First-principles data

hexagonal NbMo2N3 (space group P-6, no. 174) (+0.75% axial strain in the [0001] direction) was studied in r²SCAN, where its computed band gap equals 0.0 eV.